Simulation summary

## Li5HCl4 (#139), +2% axial strain along [110] at fixed cross-section
r2SCAN+rVV10 results
calculated band gap: 5.23 eV